Simulation summary

crystal & symmetry & method & volume [Å³/atom] \\
\hline
RbCaSbBr6 & P312 & HSE & 40.5 \\
tetragonal Hg1 Na1 Sb1 Te4 & I-4 & LDA & 34.1 \\